{"compound": "monoclinic Eu3B2S6", "space_group": "No. 15", "method": "r2SCAN", "nearest neighbours (B–S) [Å]": 1.82, "nearest neighbours (Eu–S) [Å]": 2.96}
{"compound": "Y2Ru2B2C", "space_group": "C2/m", "method": "r2SCAN", "shear modulus [GPa]": 71.3, "Young's modulus [GPa]": 183, "Poisson ratio": 0.28, "density [g/cm³]": 6.58, "hydrostatic bulk modulus [GPa]": 138, "universal anisotropy index": 0.25}
{"compound": "orthorhombic OsAgCl2F6", "space_group": "No. 65", "method": "r²SCAN+rVV10", "field gradient Vzz (Ag) [×10²¹ V/m²]": -4.38, "field gradient's asymmetry (Ag)": 0.94, "field gradient Vzz (Cl) [×10²¹ V/m²]": 56.0, "field gradient's asymmetry (Cl)": 0.08, "quadrupole coupling size (Cl) [MHz]": 111, "highest NQR line (Cl) [MHz]": 55.4}
{"compound": "orthorhombic NbAuCs2S4", "space_group": "No. 70", "method": "r²SCAN+rVV10", "quadrupole coupling size (Nb) [MHz]": 20.7, "highest NQR line (Nb) [MHz]": 3.22, "field gradient Vzz (S) [×10²¹ V/m²]": 7.58, "field gradient's asymmetry (S)": 0.42, "quadrupole coupling size (S) [MHz]": 12.7, "highest NQR line (S) [MHz]": 6.54}
{"compound": "tetragonal PtCa3Ba", "space_group": "No. 107", "method": "r²SCAN+rVV10", "shear modulus [GPa]": 12.7, "Young's modulus [GPa]": 31.7, "Poisson ratio": 0.24, "density [g/cm³]": 3.86, "hydrostatic bulk modulus [GPa]": 19.5, "universal anisotropy index": 0.48}
{"compound": "tetragonal Bi5Ba8S", "space_group": "No. 82", "method": "r²SCAN+rVV10", "volume [Å³/atom]": 40.8}
{"compound": "Y2AgSb4", "space_group": "P-4m2", "system": "121Sb Mössbauer spectrum", "method": "r²SCAN+rVV10", "mean isomer shift against InSb [mm/s]": -0.37}
{"compound": "triclinic C16H12N3O4Re", "space_group": "No. 2", "method": "r²SCAN+rVV10", "hole mass (at 14° from [110]) [m_e]": 6.6, "hole mass (at 21° from [1−11]) [m_e]": 33}